{"formula": "Sn₄GePb₃", "sg": "P3m1", "xc": "PBEsol", "volume [Å³/atom]": 35.5}